* FeLa₂LiO₆ [R-3]: r2SCAN (remark: not the ground state; doubtful: two programs disagree under PBEsol) calculated band gap 1.23 eV
* LiHg2TlTe4 [Fmm2]: HSE06 calculated band gap 0.82 eV
* Zn₃CdSe₂Te₂ [Pmm2]: r2SCAN calculated band gap 1.27 eV
* SnZnAsP [I2₁2₁2₁], +1.2% uniaxial strain parallel to [100]: M06-SX calculated band gap 1.26 eV
* Ta₅Se₄ [I4/m]: r2SCAN calculated band gap 0.00 eV
* TaW3S4Se4 [Imm2], -2.4% biaxial strain in the (010) plane: MVS calculated band gap 0.00 eV
* C₆H₇NS₃ [P2₁/m]: HISS calculated band gap 2.90 eV
* Co₂BeSi [P4/mmm]: WC calculated band gap 0.00 eV
* AlFe₂Si [P4/mmm]: WC calculated band gap 0.00 eV
* wurtzite germanium carbide, -2.25% (0001) biaxial strain: GW (G0W0 from PBE) calculated band gap 2.91 eV
* Ti₂Al₂O₇ [C2/c]: mBEEF calculated band gap 4.00 eV
* Hf₃O₅ [C2/c]: r²SCAN-L calculated band gap 0.00 eV
* B₇N₂P₂As₃ [Cm]: RS-DDH calculated band gap 1.33 eV
* Hg₂SiTe₄ [P1]: r2SCAN calculated band gap 0.73 eV
* Cu₂SiSe₃ [P2₁/c], +0.75% (001) biaxial strain: HSE06 (remark: doubtful: the k-points may have missed a band edge, or a crossing of bands) calculated band gap 1.98 eV
* CoFe₂ScC [P4/mmm]: r²SCAN+rVV10 calculated band gap 0.00 eV
* C₈H₄N₂S₂ [P2₁/c], under an applied pressure of 6 GPa: M08-SO calculated band gap 5.71 eV
* Ag2SiO3 [P212121]: r²SCAN+D3(BJ) calculated band gap 0.99 eV
* Ga₃Sc₅N₈ [C222]: r2SCAN calculated band gap 1.51 eV
* Sc₂Sb₂Se₃Te₃ [Pm]: SG4 (remark: doubtful: the cells may differ in a second way, such as a distortion that only some of them made, so their differences needn't come from the stated change) calculated band gap 0.36 eV
* Bi₂Lu₂Cs₂S [I4/mmm], +1.6% uniaxial strain parallel to [100]: BLYP calculated band gap 0.00 eV
* Pd5Al [P4/mmm]: HSE06 calculated band gap 0.00 eV
* InWO₄ [Cmmm], -2% uniaxial strain parallel to [010]: PBEsol calculated band gap 0.00 eV
* Ni2In-type NiMnSi, under an applied pressure of 1.5 GPa: PBEsol+DMFT calculated band gap 0.00 eV